Calculated properties

crystal  case  theory  remark  result
amorphous HfO2 with 6.7 OH per nm²  reaction O-H* + Ru(tmm)(CO)3 → O-Ru(CO)3(tmm·H)* (Ru(tmm)(CO)3 = tricarbonyl(trimethylenemethane)ruthenium) at a full inhibitor layer of butylphosphonic acid (bound by BuPO3H2 + OH* → PC4H10O3* + H2O; 3.3 per nm²), less one molecule per cell,, 1.19 nm² cell, gas at 10 Pa  transition-state theory on rev-vdW-DF2//r2SCAN+rVV10  not checked against measurements; a product has no bond to the surface, and might desorb; from a constrained structure, not a true saddle; one patch of a glass that a learned potential made; the true top may be higher; with estimated vibrations  base-10 logarithm of the reverse rate coefficient in s⁻¹ at 250 °C 5.5
Ru(0001) (clean surface)  reaction Hf(NMe2)4 → C8H23HfN4* + H* (by C-H scission; Hf(NMe2)4 = tetrakis(dimethylamido)hafnium) at a full inhibitor layer of C6H6 (bound by C6H6 → C6H6*; 2.5 per nm²), less one molecule per cell,, 1.57 nm² cell, gas at 10 Pa  transition-state theory on r2SCAN+rVV10  not checked against measurements; an unconfirmed saddle; no path to this product was searched; the inhibitors move aside, over an unknown barrier; with estimated vibrations  base-10 logarithm of the reverse rate coefficient in s⁻¹ at 250 °C 0.5
clean C54-TiSi2(001) surface  reaction MoCl5 → MoCl4* + Cl* at a full inhibitor layer of acetylacetone (enol) (bound by Hacac → C5H7O2* + H*; 2.6 per nm²), less one molecule per cell,, 1.57 nm² cell, gas at 10 Pa  transition-state theory on rev-vdW-DF2//r2SCAN+rVV10  not checked against measurements; from a constrained structure, not a true saddle; other bonds change too; the inhibitors move aside, over an unknown barrier; the slab has a lower form; with estimated vibrations  base-10 logarithm of the reverse rate coefficient in s⁻¹ at 400 °C 6.9
hydroxylated monoclinic ZrO2 (-111) surface with a bridging OH density of 4.5 nm⁻²  reaction [C2H5O]* + Hf(NMe2)4 → NMe2* + [C2H5O]Hf(NMe2)3 (Hf(NMe2)4 = tetrakis(dimethylamido)hafnium) at a full inhibitor layer of ethanol (bound by EtOH + OH* → C2H5O* + H2O; 4.5 per nm²), 1.33 nm² cell, gas at 10 Pa  transition-state theory on HSE06-D3(BJ)//r2SCAN+rVV10  not checked against measurements; from a constrained structure, not a true saddle; other bonds change too; with estimated vibrations  base-10 logarithm of the reverse rate coefficient in s⁻¹ at 250 °C 6.2
clean TiN(100)  reaction [C4H9S]* + ZrCl4 → Cl* + [C4H9S]ZrCl3* at a full inhibitor layer of butanethiol (bound by BuSH → C4H9S* + ½ H2; 5.6 per nm²), less one molecule per cell,, 1.78 nm² cell, gas at 10 Pa  transition-state theory on optB88-vdW//r2SCAN+rVV10  not checked against measurements; from a constrained structure, not a true saddle; in the adsorbed product the ligand only bridges to the surface; other bonds change too; the reference layer relaxed to a lower form; with estimated vibrations  base-10 logarithm of the reverse rate coefficient in s⁻¹ at 250 °C -3.8
Cu(111) (clean surface)  reaction HfI4 → HfI3* + I* at a full inhibitor layer of ethanol (bound by EtOH → C2H5O* + ½ H2; 4.7 per nm²), 1.48 nm² cell, gas at 10 Pa  transition-state theory on optB88-vdW//r2SCAN+rVV10  not checked against measurements; a product has no bond to the surface, and might desorb; from a constrained structure, not a true saddle; includes a rearrangement of the surface; the inhibitors move aside, over an unknown barrier; with estimated vibrations  base-10 logarithm of the reverse rate coefficient in s⁻¹ at 250 °C 3.0
amorphous Al2O3 with 7.2 OH per nm²  reaction O-H* + Hf(OtBu)4 → O-Hf(OtBu)3* + tBuOH (Hf(OtBu)4 = tetrakis(tert-butoxo)hafnium), 2.22 nm² cell, gas at 10 Pa  transition-state theory on optB88-vdW//r2SCAN+rVV10  r2SCAN+rVV10 missed its lab check on sticking probabilities; an approximate top, which may be no true saddle; one patch of a glass that a learned potential made; other bonds change too; the slab has a lower form  base-10 logarithm of the reverse rate coefficient in s⁻¹ at 250 °C 10.2; lg of the reactive collision probability at the surface at 250 °C 0.0
W(110) (clean surface)  reaction C6H18NSi2* + H2O → SiMe3(NHSiMe3) + OH* at a full inhibitor layer of hexamethyldisilazane (bound by SiMe3(NHSiMe3) → Si2C6H18N* + ½ H2; 2.0 per nm²), 1.48 nm² cell, gas at 10 Pa  transition-state theory on rev-vdW-DF2//r2SCAN+rVV10  r2SCAN+rVV10 missed its lab check on layers' densities and losses; a higher saddle may lie on the way; some of the layer's molecules broke further as it was packed  base-10 logarithm of the reverse rate coefficient in s⁻¹ at 250 °C 2.3; lg of the reactive collision probability at the surface at 250 °C -3.9